* HgNi₃O₄ (P3̄m1), start: r²SCAN: spin-polarised G₀W₀@r2SCAN (with r2SCAN+U's spin-orbit coupling added) conduction band edge spin splitting (r2SCAN+G0W0 with SOC) 0.00 eV